DFT results

compound & space group & functional & maximum ρλ over the transport axes [×10⁻¹⁶ Ω m²] \\
\hline
hexagonal V$_{4}$GeC$_{2}$S & P$\bar{6}$m2 & r2SCAN & 15.3 \\
CaAg3In2 & Cmcm & r2SCAN & 18.9 \\